(103)[010] symmetric tilt GB in C11b-structure WSi2; r²SCAN (remark: not checked against measurements); grain boundary energy: 0.89 J m-2; interfacial excess volume per unit area: 0.03 Å
amorphous SiO2 with 4.1 OH/nm², reaction O-H* + Si2Cl6 → O-SiCl3* + SiHCl3, cell footprint 1.45 nm², gas pressure set to 10 Pa; transition-state theory on ωB97M-V//r2SCAN+rVV10 (remark: r2SCAN+rVV10 missed its lab check on sticking probabilities; a lower path may exist; one patch of a glass that a learned potential made; the slab has a lower form; with estimated vibrations); log10 of the net rate per site in s⁻¹ at 150 °C, ignoring competing reactions: -13.6; log10 of the net rate per site in s⁻¹ at 250 °C, ignoring competing reactions: -11.3; log10 of the net rate per site in s⁻¹ at 350 °C, ignoring competing reactions: -9.8; log10 of the net rate per site in s⁻¹ at 450 °C, ignoring competing reactions: -8.6
HfO2 in the tetragonal P42/nmc structure with Y replacing 12.5% of the cations, charge-balanced by vacancies on 3.12% of the O sites, fully relaxed, single Hf28Y4O62 SQS; r2SCAN+rVV10 (remark: the tetragonal cell is distorted, and is tetragonal only on average; the cell is held, and may deform if free); effective frequency of the polar phonons: 227 cm⁻¹
the reaction CH3CH(CH3)NCHCNC(CH3)CH3* → CH3CH(CH3)NCHCNC(CH2)CH3* + H* on Ni(111); RPBE//rev-vdW-DF2 (remark: not checked against measurements); Δ_rE for separately adsorbed species: 0.59 eV
H-saturated 4H-SiC(000-1), reaction CH3(g) + H* → CH4(g) (abstraction by a radical) at a surface C atom, surface cell area 0.98 nm²; r2SCAN+rVV10; Bader charge of reacting H (TS): 0.15 e
reaction Ru(hfac)* → Ru(CF3C(O)CC(CF3)O)* + H* on Ru(0001), hfac: hexafluoroacetylacetonate; harmonic transition-state theory on r2SCAN+rVV10//rev-vdW-DF2 (remark: the same calculation in rev-vdW-DF2 missed its lab check on barriers); log10 k_fwd (s⁻¹) at 200 °C: 10.0; log10 k_fwd (s⁻¹) at 300 °C: 10.5; log10 k_fwd (s⁻¹) at 400 °C: 11.0; log10 of the reverse reaction rate per site in s⁻¹ at unit coverages and 300 °C: 7.5
tetragonal (P42/nmc) HfO2, clamped to the polar phase's (101) plane at +2% biaxial strain, in its own lowest orientation; r2SCAN+rVV10 (remark: the tetragonal cell is distorted, and is tetragonal only on average); mean Bader net atomic charge on hafnium: 2.74 e; mean Bader net atomic charge on oxygen: -1.37 e
polar orthorhombic (Pca21) ZrO2 with Dy on 18.8% of the cation sites and compensating vacancies on 4.69% of the O sites, stress-free, one quasi-random Zr26Dy6O61 cell; r²SCAN (remark: not checked against measurements; the polar phase is strongly distorted; a more distorted form of the stress-free polar phase is lower); polycrystalline bulk modulus in the Hill approximation: 190 GPa; Hill-averaged shear modulus: 79 GPa